Simulation summary

Within DFT-HSE06, interstitial Mg in CaF2 (Fm-3m) is found to have a nearest-neighbour Mg–F distance, charge state +2 of 2.13 Å. Within DFT-r2SCAN, Si replacing Ru at the coincidence heterointerface of RuAl(110) and the N-terminated (111) face of TiN (areal solute density 1/1.64 nm⁻², commensurate 13:21 surface cells, θ = 11.3°, ε(TiN) = 1.7%, -1.2%) (remark: not checked against measurements; an idealized interface, with no sites tried inside the TiN; the host has moments that may be an artifact; may not be fully relaxed) is found to have an E_seg^FS, substitutional solute from bulk RuAl to the RuAl fracture surface (negative = bound) of -1.51 eV. Within HSE06 ΔSCF on r²SCAN geometries, a metal with a share of the trapped electrons at an O vacancy (charge 0) in amorphous mixed oxide of indium, gallium and zinc in the atomic proportions 2:1:3 (remark: not checked against measurements; a learned potential made the glass; some sites may ionize in a larger cell; some sites include a lasting rearrangement of the glass) is found to have an average In 3d chemical shift at 8 indium sites from the mean indium binding energy in the defect-free film of -0.55 eV, an In 3d BE shift vs. the defect-free film's In mean (lowest of 8 In sites) of -0.85 eV, a highest In 3d core-level shift among 8 In sites, relative to the mean In 3d binding energy of the defect-free film of 0.01 eV, a 1σ spread of the In 3d core-level binding-energy shift over 8 sites where that atom is In of 0.28 eV, a mean shift in In 3d core-electron binding energy (ΔCEBE) across the 3 sites whose first coordination shell is 3 O, measured from the In average in the defect-free film of -0.44 eV and a mean shift in In 3d core-electron binding energy (ΔCEBE) across the 3 sites whose first coordination shell is 5 O, measured from the In average in the defect-free film of -0.68 eV. the gas-phase reaction TeH(NEtMe) → Te + HNEtMe was studied in CCSD(T)//PBE0-D3(BJ) (remark: not checked against measurements; spin-orbit coupling is treated only roughly), where its reaction enthalpy at 298 K equals 53.9 kJ mol⁻¹. amorphous InGaZnO4 with one O atom replaced by F (on the O site with neighbors Ga (1.86 Å), Ga (1.90 Å), Zn (2.06 Å) and In (2.29 Å) in the pristine host) was studied in DFT-HSE06 (remark: a learned potential made the glass; not checked against measurements; one site in one model; the ion has left its site, so it's more like an interstitial near a neutral vacancy), where its (+1/-1) CTL below the CBM equals -0.63 eV. the transition state in the aqueous cleavage of the Si-O bond of Si(CH3)-O at a corner of the cage Si4O6, whose other corners bear H (a cluster model of a low-k organosilicate) by acid hydrolysis with H3O⁺ (3 further explicit waters, etchant at 1 mol/L, direct path with no adduct; at this point: Si-O forms, Si-O breaks and 2 H transfers) was studied in ωB97M-V/SMD//B3LYP-D4, where its Wiberg bond order between the central Si and the leaving O equals 0.38, its net atomic charge of the silicon centre from intrinsic atomic orbitals equals 1.76 e, its leaving O atom charge (IAO) equals -0.91 e and its Wiberg bond order of the Si–O bond being formed equals 0.40. Within RPBE + dilute-defect thermodynamics, V_Si in HfSi (Pnma) (remark: not checked against measurements) is found to have an E_f,eff (low T, stoichiometric composition) of 1.95 eV. Within HISS, missing O atom near the interface of a Si4O5N2 film on Si(001) (interface 2, depth 0.4 Å into a-Si4O5N2, 2 silicon neighbors) (remark: one site in one model; shallow levels aren't counted) is found to have an equilibrium charge state for any Fermi level position in the Si gap of 0.00 e. the gas-phase reaction SiH2Me2 → SiMe2 + H2 was studied in ωB97M-V//PBE0-D3(BJ) (remark: this method missed its lab check), where its Δ‡H at 298 K (one step) equals 273.6 kJ mol⁻¹, its Gibbs free energy of activation at 298 K and 1 bar (one step) equals 272 kJ mol⁻¹, its Gibbs free energy of activation at 500 K and 1 bar (one step) equals 271 kJ mol⁻¹ and its Gibbs free energy of activation at 700 K and 1 bar (one step) equals 270 kJ mol⁻¹. Within r²SCAN-D4//ωB97X-D3(BJ), the gas-phase ion-pair formation e⁻ + Al(NMe2)3 → Al(NMe2)2⁺ + NMe2⁻ + e⁻ (remark: not checked against measurements) is found to have a minimum energy thermochemically required for the reaction at 0 K of 9.66 eV. Within HSE06-D3(BJ)//r²SCAN+rVV10, the reaction O-H* + InCp → O-In* + CpH (InCp = (cyclopentadienyl)indium) on a-Al2O3 (7.2 OH/nm²) (cell footprint 1.11 nm²) (remark: r2SCAN+rVV10 missed its lab check on barriers; one patch of a glass that a learned potential made; the adsorbed molecule has a nearly broken bond; the slab has a lower form) is found to have an activation barrier relative to the adsorbed state of 0.84 eV. He trapped at a vacancy of Si in NiSi (Pnma) (He next to 6 Ni and 4 Si, including the vacancy's formation, He taken from He gas, removed Si referred to the pure element) was studied in DFT-r2SCAN (remark: not checked against measurements), where its solution energy without ZPE correction equals 3.15 eV and its heat of solution with zero-point correction equals 3.22 eV. Within DFT (LDA), antipolar orthorhombic HfO2 (Pbca) with 12.5 cat.% Y, 6.25 cat.% Ge and charge-compensating oxygen vacancies (3.12% of O sites) (relaxed lattice parameters and positions (zero stress), one Hf26Y4Ge2O62 SQS, no configurational averaging) (remark: not checked against measurements) is found to have a minimum pseudocubic lattice parameter of 5.007 Å, a middle pseudocubic lattice parameter of 5.038 Å and a longest pseudocubic axis of 5.170 Å. Within transition-state theory on rev-vdW-DF2//r²SCAN+rVV10, the reaction aniline → NHPh* + H* (by N-H scission, on the surface's metal atoms) on (110)-oriented W with a (2×1) superstructure of O in threefold hollows (one O per two surface W atoms) (in-plane cell area 1.13 nm², pressure of the gas 10 Pa) (remark: this method missed its lab check on sticking probabilities; with estimated vibrations) is found to have an Arrhenius Ea of the reaction from the adsorbed state at 250 °C of 0.92 eV, a log10 of the rate constant from the adsorbed state in s⁻¹ at 250 °C of 4.0, a common logarithm of the rate coefficient for the reverse process (per second) at 250 °C of -1.0 and a decadic logarithm of the reaction probability per incident molecule at 250 °C of -3.9. Within ωB97M-V//ωB97X-D3(BJ), the gas-phase dissociation SnCl2(OMe2)⁺ → SnCl2 + Me2O⁺ (remark: not checked against measurements) is found to have a reaction energy for dissociation at 0 K of 1.76 eV. Within rev-vdW-DF2, the reaction Mo((CH3)3CN)2(N(CH3)2)2* → Mo((CH3)3CN)2(N(CH3)2)* + N(CH3)2* on Si-terminated hexagonal MoSi2(10-11) (remark: this method missed its lab check) is found to have an intrinsic activation energy of the surface step, from the adsorbed reactant of 0.09 eV and a transition-state energy relative to the gas-phase reactant of -2.25 eV. the gas-phase ion-pair formation e⁻ + SbH2(SiMe3) → SbH(SiMe3)⁺ (rearranged) + H⁻ + e⁻ was studied in B2GP-PLYP-D3(BJ)//ωB97X-D3(BJ) (remark: not checked against measurements), where its minimum energy thermochemically required for the reaction at 0 K equals 9.74 eV. Within ωB97M-V//r²SCAN+rVV10, the reaction Si-H* + SiMe3(NMe2) → Si-SiMe3* + HNMe2 (SiMe3(NMe2) = (dimethylamino)trimethylsilane) on (2×1)-reconstructed Si(100) with each dimer capped by one OH and one H (OH groups all on the same side of the row) (cell footprint 1.18 nm²) (remark: not checked against measurements) is found to have an adsorbed-product state energy with respect to the isolated reactants of -0.21 eV, a net reaction energy with reactants and products at infinite separation of 0.11 eV and an E_des of the gaseous product of 0.32 eV. Within r²SCAN+rVV10, the reaction B-O + HF → B-F + H-O of one molecule with one B-O bond in BPSG (Si28B6P4O75 model, Si:B:P = 14:3:2) (prior to reaction, with the molecule alongside one representative 1.36 Å bond between the attacked B, bound to 3 O, and the leaving O, bridging 1 B and 1 Si at 124°) (remark: the glass is a bond-switching model) is found to have a separation between the B under attack and the departing O of 1.38 Å, an internuclear distance r between the attacked boron and the fluorine of the attacking molecule of 3.08 Å, a F(molecule)–H(transferred) distance of 0.95 Å and an interatomic distance between the departing O and the migrating H of 1.81 Å. Ga and Gd co-doped wurtzite AlN (12.5% and 12.5% of cation sites, respectively) (relaxed lattice parameters and positions (zero stress), one Al36Ga6Gd6N48 SQS, no configurational averaging) was studied in r²SCAN+rVV10 (remark: this method missed its lab check), where its ε∞,⊥ equals 4.86 and its optical dielectric constant along the c-axis equals 4.98. The reaction Ge2H6(g) → GeH3* + GeH3* (dissociative adsorption; the two halves go to facing atoms of two dimer rows) at whichever two nearby dimer atoms give the lowest path (bare Si and bare Si) on clean silicon-terminated germanium (001) surface, 2×1 (cell cross-section 2.56 nm² parallel to the surface) was studied in rev-vdW-DF2//r²SCAN+rVV10 (remark: not checked against measurements; a state with two lone dangling bonds may have a lower, spin-polarized form), where its E_rxn (product vs. separated reactants) equals -1.81 eV. Within LC-ωPBE-D3(BJ)/SMD//B3LYP-D4 with no outer waters and a literature proton hydration energy, the dissociation of [AlF3(H2O)3] into [AlF3(OH)]⁻, H⁺ and 2 H2O in water (remark: the same calculation in ωB97M-V/SMD missed its lab check; the method's mean absolute error on like measurements is 4.1 log units) is found to have a negative base-10 logarithm of the acid dissociation constant at 25 °C of 0.6. Within DFT (LDA), anatase-phase TiO2 ((100) film at +1% biaxial strain, space group Imma, the ideal anatase cell's axes) (remark: the same calculation in r2SCAN+rVV10 missed its lab check; r2SCAN+rVV10 missed a lab check of how strain shifts anatase's soft mode) is found to have a polar soft-mode frequency ωSM along a of 259 cm⁻¹, a soft-mode frequency along the b axis of 218 cm⁻¹, a soft-mode frequency ωs in the c direction of 339 cm⁻¹, a fractional soft-mode contribution to ε_ion along a of 0.71, a soft-mode fraction of the ionic dielectric constant along b of 0.83 and a c-axis soft-mode contribution normalized to the c-axis ionic dielectric constant of 1. gaseous MoOBr2⁻ (anion of: dibromooxomolybdenum) was studied in ωB97M-V//ωB97X-D3(BJ), where its ground-state spin multiplicity (2S + 1) equals 2. Within rev-vdW-DF2, the splitting of surface-bound SiI3OC(CH3)(CHC(CH3)(O)) into surface-bound SiI2OC(CH3)(CHC(CH3)(O)) and one I adatom on the CsCl-type RuSi(110) slab terminated by Ru and Si (remark: this method missed its lab check; it probably has a faster way to split) is found to have a transition-state energy relative to the gas-phase reactant of -1.59 eV. Within r²SCAN+rVV10, the reaction O-ZrCl3* + H → O-ZrCl2* + HCl (ligand's removal by a hydrogen atom; following O-H* + ZrCl4 → O-ZrCl3* + HCl; the grafted Zr is bonded to one O and one OH of the surface) on α-cristobalite SiO2(101) with a single-silanol density of 4.9 nm⁻² (calculated in a cell of 1.63 square nanometers) (remark: not checked against measurements) is found to have a reaction energy after byproduct desorption, relative to the separated reactants of 0.45 eV, a reaction energy from isolated reactants to adsorbed products (before desorption) of -0.14 eV and an E_des of the gas-phase product of 0.59 eV. Within DFT-PBEsol, Hf-substituted Ruddlesden-Popper Sr2TiO4 (2 Hf on Ti sites per 4 f.u.) (lowest arrangement found, stress-free, space group P21/c, the ideal Ruddlesden-Popper cell's axes a ≤ b) (remark: the same calculation in PBEsol on the r2SCAN+rVV10 structure missed its lab check) is found to have an ε∞ along a of 4.54, an ε∞ (E ∥ b) of 4.54 and a c-axis electronic dielectric constant of 4.47. The (F_O–H_i) defect complex in m-HfO2 (charge state 0, 3-fold coordinated O site, C1 symmetry) was studied in DFT-r2SCAN, where its mean H–Hf distance (defect H to 2 Hf neighbours) equals 2.021 Å, its fluorine–hydrogen bond distance in the defect center equals 2.122 Å and its net integrated spin magnetization equals 0 μB. A Ga atom (neighbours O at 1.82, 1.83 and 1.89 Å; H at 1.72 Å; nearest metal Ga at 3.03 Å; 1.72 Å from the defect) at an O vacancy holding one H (charge +1; as H on metal; the missing O was bonded to 1 Ga and 2 Zn; nearest metals Ga at 1.9 Å, Zn at 2.0 Å, Zn at 2.3 Å, In at 3.0 Å and Ga at 3.4 Å) in amorphous mixed oxide of indium, gallium and zinc in the atomic proportions 5:1:3 was studied in HSE06 on r²SCAN geometries (remark: such values missed their lab check; a learned potential made the glass), where its ⁷¹Ga quadrupolar coupling constant C_Q equals 21.9 MHz and its asymmetry parameter of the nuclear quadrupole interaction equals 0.47. the gas-phase reaction Al(EtCp)I2 → Al(EtCp)I + I was studied in a collision-limit estimate on ωB97M-V//PBE0-D3(BJ) with Lindemann falloff (remark: not checked against measurements), where its log10 of the upper limit to the rate constant in s⁻¹ at 300 °C in 100 Pa of N2 equals -11.1. the reaction Al(CH3CH(CH2)CH3)2F* → Al(CH3CH(CH2)CH3)F* + CH3CH(CH2)CH3* on Al-terminated Al3Ta(110) was studied in rev-vdW-DF2, where its Al-C bond length in the transition state (breaking bond) equals 3.59 Å, its magnitude of the imaginary frequency at the transition state in the rigid-slab approximation equals 138 cm⁻¹, its total net Bader charge of the adsorbed species in the TS geometry equals -1.16 e and its ZPE difference between transition state and initial state equals -0.04 eV. the reaction 3 Ir(acac)(CO)2(g) + 5/3 Si3H8(g) → Ir3Si5(s) + 3 CH3C(O)CHCCH2(g) + 3/2 CO2(g) + 9/2 CO(g) + 20/3 H2(g) + 3/2 H2O(g) (acac: acetylacetonate) was studied in optB88-vdW//rev-vdW-DF2 (remark: this method missed its lab check, putting depositions too far uphill), where its ZPE-uncorrected reaction energy (electronic energies only) equals 2.66 eV, its reaction Gibbs energy at 200 °C with all gaseous species at partial pressures of 1 bar equals -5.99 eV, its reaction Gibbs energy at 300 °C with all gaseous species at partial pressures of 1 bar equals -7.60 eV and its reaction Gibbs energy at 400 °C with all gaseous species at partial pressures of 1 bar equals -9.21 eV.